HSE06 run on Y2TiNbGe2 (P-4m2) finished: calculated bandgap = 0.00 eV